Within ωB97M-V/SMD//B3LYP-D4, the third intermediate in the aqueous cleavage of the Hf-O bond of Hf(OH)3-OHf(OH)3 (a cluster model of HfO2) by H3PO4 (no further explicit waters, etchant at 1 mol/L, a path on which the metal first binds the new group; at this point: with the bond whole and a new group other than water on the metal) is found to have a Hf–O(leaving group) Wiberg bond index of 0.33, an IAO partial charge of the central Hf of 1.81 e and an IAO charge on the leaving O of -0.80 e.
Within r2SCAN+rVV10, the band of the antisymmetric C-H stretch of CH3 bonded to Si (6 modes per cell) at the reacting site after the step O-H* + SiMe3(NMe2) → O-SiMe3* + HNMe2 on (101) surface of α-cristobalite SiO2 with 4.9 Q³ silanols/nm² (1.6 nm² cell) (remark: the product may have lower forms) is found to have an average length of the bonds undergoing the stretching vibration of 1.095 angstrom and a Cartesian IFC between the bonded atoms in the bond direction of 30.0 eV/Å².
Within rev-vdW-DF2 on r2SCAN+rVV10 geometries, one NO molecule in porous organosilicate glass (SiCOH) with two methyl groups to three Si (modelled as Si27C18O45H54) (remark: not checked against measurements; the glass is a bond-switching model; the search can miss sites where the gas takes an electron or reacts; in some cells the top is approximate, as no saddle converged, or a lower path may be missing) is found to have a median Ea for permeation (highest transition state on the easiest route through the glass vs. the free gas, n = 5 cells) of -0.14 eV and an energy barrier for diffusion along the easiest path through the glass (highest point minus lowest-energy site, median of 5 supercells) of 0.10 eV.
Within optB88-vdW//rev-vdW-DF2, O2 adsorbed on Rh(111) precovered with 1.3 hfac per nm² (1.57 nm² cell, hfac: hexafluoroacetylacetonate) (remark: the same calculation in rev-vdW-DF2 missed its lab check on clean surfaces; an adsorbed state may be short-lived; the clean surface's cell may differ in width) is found to have an E_ads − E_ads(clean surface), positive if weaker of -0.03 eV.
Within PBEsol ΔSCF on r2SCAN+rVV10 geometries, a Ti atom (bonded to 4 F, and to N of the surface) of intact adsorbed TiF4 on pristine TiN (100) facet (coverage 0.86 per nm²) (remark: its lab check passed, but had no case like this; its calibration, in a metal, may not carry over; less sure for a transition metal in a compound) is found to have a binding energy of the Ti 2p3/2 photoemission line (zero at the Fermi level, calibrated using one measured line) of 455.41 eV.
Within r2SCAN+rVV10, the etch step *Mo + *NH2 + HF(g) → *Mo-F + NH3(g) (HF turning NH2 into NH3; once the site has reacted with 2 HF) on bare (001) surface of β-Mo2N (1.44 nm² cell) (remark: not checked against measurements; a better way to the gas may need less; its electronic state is in doubt; r2SCAN+rVV10's magnetism here may be an artefact; the surface is metastable, as it has a lower form) is found to have a product desorption energy of 1.94 eV.
Within LAK on r2SCAN geometries, an O atom (bonded to 2 In and 1 Ga; 2.72 Å from the defect) at an O vacancy holding two H (charge +2; as one H on metal and a hydroxyl; the missing O was bonded to 2 In and 2 Ga; nearest metals Ga at 1.8 Å, Ga at 1.9 Å, In at 2.7 Å, In at 3.2 Å and Ga at 3.5 Å) in amorphous ternary oxide containing indium and gallium in a mole ratio of 2 to 1 (remark: such values missed their lab check; a learned potential made the glass; includes a lasting rearrangement of the glass) is found to have a ¹⁷O quadrupole coupling C_Q (eQV_zz/h) of 4.95 MHz.
Within ωB97X-D3(BJ), the pre-reaction complex of the gas-phase ligand exchange Al(CH3)2Cl + SiH2I2 → Al(CH3)ClI + SiH2ICH3 (singlet) is found to have a Si–C separation for the bond created by the reaction of 4.26 angstrom and a Mayer bond order for the silicon–carbon bond established in the course of the reaction of 0.00.